DFT results

[MACE-MPA-0 (machine-learned potential)] W3ZrS8 [P-6m2], bismuth dopant on a sulfur site (site 1 of 4), substitution level 1/24 (remark: doubtful: it includes the strain energy of another functional's geometry): ΔE_sub = 2.74 eV
[PET-OMat-S (machine-learned potential)] NbVN2 [Pmm2], Ni substituting for V, 1 in 8: ΔE_sub = 3.44 eV
[DFT-r2SCAN] HfTi3Si3Ge [Pm], molybdenum dopant on a titanium site (site 3 of 3), substitution level 1/12: ΔE_sub = 1.35 eV
[MACE-MPA-0 (machine-learned potential)] HfTi5N6 [P-1], C substituting for N (next to 2 Hf and 4 Ti), 1 in 12: ΔE_sub = 1.51 eV